Calculated properties

r²SCAN molecular dynamics predicts that the recoil ejection of S from the surface of clean Mo(110) surface after addition of 3.6 S/nm² (kick along the outward normal to the S atom, which has 4 S-Mo bonds to the surface and is outermost, 0.84 nm² cell at 0 K, one trajectory after a recoil of 7.057 eV) has an attractive force drawing S back to the surface after 8.44 fs of 3.88 eV/Å, an attractive force drawing S back to the surface after 18.48 fs of 4.03 eV/Å, an attractive force drawing S back to the surface after 31.91 fs of 3.01 eV/Å, an attractive force drawing S back to the surface after 47.54 fs of 1.20 eV/Å, an attractive force drawing S back to the surface after 71.92 fs of 0.61 eV/Å and an attractive force drawing S back to the surface after 101.64 fs of 0.21 eV/Å.